Computed values

| Formula | Symmetry | System | Method | Remark | Work function [eV] | experimental value |
|---|---|---|---|---|---|---|
| silver copper antimonide AgCuSb | I4/mmm | (1 0 0)-oriented surface, slab thickness = 8.3 Å | LDA | - | 4.51 | - |
| Nb2Ru | I4/mmm | (001) surface, 19.1 Å film | PBEsol | - | 4.16 | - |
| intermetallic Ru3Ga2Al | - | (010) film, t_film ≈ 13 Å, surface ∥ parent {110}_cubic, outermost Ga → Si | WC | - | 4.73 | - |
| thorium germanide Th2Ge | - | (101) film, thickness ~12 Å, Ga replacing the outermost Ge atoms | r²SCAN | - | 2.97 | - |
| Sc5Pd4Au | P4/mmm | (101) surface, 12.8 Å film | HSE06 | - | 3.60 | - |
| zirconium nitride Zr4N | - | (110) film, thickness ~11 Å, Hf replacing the outermost Zr atoms | HSEsol | doubtful: this k-mesh is coarse for a metal | 3.21 | - |
| intermetallic TiTaMoRh | F-43m | (1 1 0)-oriented surface, slab thickness = 11.1 Å | optB88-vdW | - | 4.35 | - |
| molybdenum gallium carbide Mo2GaC | - | (10-10) film, thickness ≈ 8 Å | PBEsol | - | 4.34 | - |
| pyrite LiO2 | - | (0 0 1)-oriented surface, slab thickness = 7.2 Å | PBEsol | - | 5.46 | - |
| vanadium zinc nitride V3Zn2N | P4_132 | (0 0 1)-oriented surface, slab thickness = 9.7 Å | r²SCAN | - | 4.06 | - |
| AuCuIn | I4mm | (110) surface, 9.6 Å film | PBEsol | doubtful | 4.58 | - |
| tantalum vanadium boride TaVB4 | P6/mmm | (11-20)-oriented surface, slab thickness = 7.6 Å | PBEsol | - | 5.01 | - |
| Nb2CSe2 | - | sheet | HSE06 | doubtful | 5.18 | - |
| Ag3Zn4Al4 | P-1 | (100) surface, 9.4 Å film | vdW-DF-cx | - | 4.14 | - |
| gold tin antimonide AuSn3Sb | P2_1/c | (1 0 0)-oriented surface, slab thickness = 9.6 Å | HSE06 | - | 4.35 | - |
| MoPAs | C2/m | (110) surface, 8.9 Å film | PBEsol | - | 4.78 | - |
| iridium palladium germanide IrPdGe2 | Pmn2_1 | (1 0 0)-oriented surface, slab thickness = 3.6 Å | HSE06 | - | 4.75 | - |
| Ag7Cu2 | P-1 | (001) surface, 12.0 Å film | LDA | - | 4.54 | - |
| NiAs-type AlP | - | (10-10)-oriented surface, slab thickness = 18.6 Å | rVV10 | - | 5.85 | - |
| strontium yttrium sulfide SrY2S3 | P-3m1 | (11-20)-oriented surface, slab thickness = 5.9 Å | r2SCAN+SOC | - | 2.27 | - |
| hafnium tantalum molybdenum carbide HfTa2MoC4 | C2/m | (0 1 0)-oriented surface, slab thickness = 6.3 Å | HSE06 | - | 3.99 | - |
| Fe | R-3m | (0001) surface, 13.5 Å film | BEEF-vdW | - | 5.32 | Fe (Im-3m): work function 4.7 eV (approximate value, photoelectric) |
| intermetallic Rh2Pd | P-3m1 | (0001)-oriented surface, slab thickness = 13.2 Å | r²SCAN | - | 5.28 | - |
| NpRu2Si2 | I4/mmm | (100) surface, 6.2 Å film | r²SCAN | - | 4.29 | - |